compound & symmetry & method & E_f [eV per atom] \\
\hline
TaNbN2 & Pm & r2SCAN & -1.4 \\